Calculations on Sc3Na2Cl8 [#8] with DFT-r2SCAN yield a shortest Sc–Cl bond length of 2.56 Å and a shortest Na–Cl bond length of 2.67 Å.
With r2SCAN+rVV10, we obtain for USe2O7 [#2] a shortest Se–O bond length of 1.66 Å and a shortest U–O bond length of 1.78 Å.
With r2SCAN+rVV10, we obtain for La2GeTe [#160] a shortest La–Ge bond length of 3.06 Å and a shortest La–Te bond length of 3.34 Å.
Calculations on Fe4ZrHf3 [#123] with DFT-r2SCAN yield a shortest Hf–Fe bond length of 2.72 Å and a shortest Zr–Fe bond length of 2.74 Å.
With DFT-r2SCAN, we obtain for AlGa3Zn4Y2 [#115] a shortest Zn–Ga bond length of 2.39 Å, a shortest Zn–Al bond length of 2.55 Å and a shortest Y–Ga bond length of 3.11 Å.
With DFT-r2SCAN, we obtain for Ga2AgRh4Mn [#123] a shortest Mn–Rh bond length of 2.59 Å, a shortest Rh–Ga bond length of 2.59 Å and a shortest Rh–Ag bond length of 2.68 Å.
With DFT-r2SCAN, we obtain for Rh2Se3 [#167] a shortest Rh–Se bond length of 2.47 Å.
With DFT-r2SCAN, we obtain for InScTeO6 [#149] a shortest Te–O bond length of 1.94 Å, a shortest In–O bond length of 2.15 Å and a shortest Sc–O bond length of 2.16 Å.
With DFT-r2SCAN, we obtain for Pd2CeGeSi [#107] a shortest Ge–Si bond length of 2.41 Å, a shortest Pd–Si bond length of 2.45 Å and a shortest Ce–Ge bond length of 3.25 Å.
With r2SCAN+rVV10, we obtain for NpBe2KBr8 [#148] a shortest Be–Br bond length of 2.09 Å, a shortest Np–Br bond length of 2.90 Å and a shortest K–Br bond length of 3.70 Å.
Calculations on In4Sn3 [R-3m] with DFT-r2SCAN yield a shortest Sn–Sn bond length of 2.97 Å and a shortest In–Sn bond length of 3.00 Å.
Calculations on RhInSr2O5 [#36] with DFT-r2SCAN yield a shortest In–O bond length of 2.03 Å, a shortest Rh–O bond length of 2.07 Å and a shortest Sr–O bond length of 2.37 Å.
Calculations on V6Ge5 [#72] with DFT-r2SCAN yield a shortest V–Ge bond length of 2.45 Å, a shortest Ge–Ge bond length of 2.50 Å and a shortest V–V bond length of 2.50 Å.
Calculations on PuSb4O12 [Im-3] with r2SCAN+U yield a shortest Sb–O bond length of 1.97 Å and a shortest Pu–O bond length of 2.52 Å.
With DFT-r2SCAN, we obtain for NbPdAu [I4mm] a shortest Nb–Pd bond length of 2.79 Å and a shortest Au–Au bond length of 2.85 Å.
Calculations on In3Fe2Hf3 [#189] with DFT-r2SCAN yield a shortest Hf–Fe bond length of 2.73 Å and a shortest Fe–In bond length of 2.84 Å.